At the DFT-r2SCAN level, PdRuO₂ (R3̄m) shows an average nearest-neighbor distance of 2.023 Å, a length of lattice vector a of 2.871 Å and a unit-cell edge length c of 19.29 Å.